First-principles data

We ran hybrid DFT (HSE06) on a Hf atom (bonded to 5 O at 1.90 to 2.10 Å; 4.5 Å from the defect's centre; 1.6 Å into the amorphous HfO2 from the interface) at an O vacancy with added H (charge +3; 0.3 Å into the amorphous HfO2 from the interface) in a stack of HfO2 on In3GaZn2O8 (both amorphous) (remark: one small model of the interface; includes a wider rearrangement of the stack; atoms move off their sites; the passivant doesn't stay bonded at the defect) and found that its ground-state IAO charge of Hf is 1.54 e.

We ran ωB97X-D3(BJ) on the gas-phase oxidative addition Ru(chd)(CO)2 + NH3 → RuH(NH2)(chd)(CO)2 (chd: 1,3-cyclohexadiene) and found that its r(N···H) in the product (cleaved bond) is 2.37 angstrom, its residual N···H Mayer bond order in the product after cleavage of that bond is 0.06, its newly formed Ru–N bond distance in the product is 1.93 angstrom, its Ru–N Mayer bond order in the product (new bond) is 0.89, its newly formed Ru–H bond distance in the product is 1.58 angstrom and its Ru–H Mayer bond order in the product (new bond) is 0.85.

We ran harmonic transition-state theory on RPBE//rev-vdW-DF2 on the reaction WF* + H* → W* + HF* on Si-terminated tetragonal WSi2(112) (remark: a much lower path may exist) and found that its 200 °C forward rate constant per site at unit coverages, log10(k/s⁻¹) is -21.8, its 300 °C forward rate constant per site at unit coverages, log10(k/s⁻¹) is -15.7, its 400 °C forward rate constant per site at unit coverages, log10(k/s⁻¹) is -11.4 and its log10 of the reverse reaction rate per site in s⁻¹ at unit coverages and 300 °C is 6.0.

When Co single atom on pristine 1H-phase TaS2 monolayer, free-standing is calculated with r2SCAN+rVV10 on rev-vdW-DF2 geometries (remark: not checked against measurements; assumes that the spin changes freely; noisy, as this method makes the sheet falsely magnetic), the penetration barrier through the sheet from the landing site is 2.46 eV.

We ran HSE06 ΔSCF on r2SCAN+rVV10 geometries on an I atom (bonded to Ti; one of 2 alike) of intact adsorbed TiI4 on a-SiO2 with OH coverage of 4.1 nm⁻² (adsorbed at a surface density of 0.69 × 10¹⁴ per cm²) (remark: its lab check passed, but had no case like this; one small patch, and a learned potential made the glass; the surface is metastable, as it has a lower form) and found that its I 3d5/2 XPS peak position on a binding-energy scale zeroed at the adsorbate-free surface's vacuum level and calibrated with one measured line is 624.18 eV.

We ran hybrid DFT (HSE06) on an iron-on-silicon substitution in beta-Si3N4 (charge -2, spin 2, about Cs symmetry, nucleus: Fe with 4 N at 1.95 to 1.97 Å, part of the defect and with the most spin) (remark: transition-metal guests' couplings missed their lab check; the orbital term is left out, and may be large) and found that its ⁵⁷Fe principal HFCC (least of the three by magnitude) is -7.54 MHz, its ⁵⁷Fe principal HFCC (middle of the three by magnitude) is -10.8 MHz, its ⁵⁷Fe hyperfine A-tensor principal value (largest in magnitude) is -25.6 MHz and its core polarisation contribution to the ⁵⁷Fe Fermi contact coupling is -28.9 MHz.

When substitutional defect Sb_Te in an unsupported 2H-MoTe2 sheet one monolayer thick is calculated with hybrid DFT (HSE06), the preferred charge state when the Fermi level lies at the middle of the band gap is -1 e, the highest accessible stable charge state q is 0.00 e and the lowest stable charge state is -1 e.

We ran ωB97M-V//ωB97X-D3(BJ) on the gas-phase dissociative ionization e⁻ + GeMe2Cl → GeMeCl⁺ + CH3 + 2 e⁻ (remark: not checked against measurements) and found that its thermodynamic threshold energy at 0 K is 10.44 eV.

We ran DFT (r2SCAN) on a free-standing (101) slab, 0.75 nm thick, of Al2Cu (#140) (12-atomic-layer slab, Al-terminated on both sides, unrelaxed spacing of 0.34 Å to the subsurface Cu layer, ordered H adlayer (4.3 atoms/nm²) on the top surface, T = 300 K, transport along [1-1-1], projected onto atomic spheres) and found that its fraction of the ballistic conductance carried by layer 12 from the top (Al) is 6.8 %.

We ran HSE06 on r2SCAN geometries on an O atom (bonded to 1 In and 2 Ga; 2.99 Å from the defect) at interstitial H (charge -1; as H on metal; nearest metals Zn at 1.8 Å, In at 1.9 Å, Ga at 2.7 Å, In at 3.2 Å and Ga at 3.2 Å) in amorphous multicomponent oxide with In, Ga and Zn cations in a mole ratio of 1:3:2 (remark: such values missed their lab check; a learned potential made the glass; usually not the lowest form at this charge) and found that its C_Q (e²qQ/h) of ¹⁷O is 5.65 MHz.

We ran scalar-relativistic CCSD(T) on an isolated neutral Ba–Re atom pair (CM-frame energies, classical scattering off the repulsive wall of the lowest electronic state found) (remark: not checked against measurements) and found that its elastic momentum-transfer cross section Qm at 100 eV is 5.72 Å² and its elastic momentum-transfer cross section Qm at 300 eV is 3.80 Å².

When the F⁻ + MoF⁺ ion-pair channel of gas-phase MoF2 under electron impact is calculated with CCSD(T)//ωB97X-D3(BJ) (remark: not checked against measurements), the thermodynamic threshold energy at 0 K is 9.92 eV.